DFT results

- BiRhSm (space group Pnma, orthorhombic): r2SCAN shear modulus 33 GPa, Young's modulus 90 GPa
- CuPdO2 (space group Pmna): r2SCAN+U shear modulus 38 GPa, Young's modulus 107 GPa
- AlLa3O (space group Pm-3m, cubic): r2SCAN+rVV10 shear modulus 42 GPa, Young's modulus 106 GPa
- OsYSi3 (space group I4mm, tetragonal): PBEsol shear modulus 59 GPa, Young's modulus 155 GPa
- Zr3S4 (space group Pm-3m, cubic): r2SCAN shear modulus 64 GPa, Young's modulus 164 GPa
- Co2Si3P (space group P-4m2, tetragonal): r2SCAN shear modulus 66 GPa, Young's modulus 175 GPa
- CuAsTeSe (space group P21/c, monoclinic): r2SCAN shear modulus 13 GPa, Young's modulus 33 GPa
- AlScMg12Li2O16 (space group R-3m, rhombohedral): r2SCAN shear modulus 123 GPa, Young's modulus 292 GPa